formula	space group	functional	energy of mixing from In3AlAs2Sb2 and In3AlAs2P2 in the Cmm2 structure [meV/atom]
In3AlAs2SbP	Cm, monoclinic	PBEsol+D3(BJ)	14.23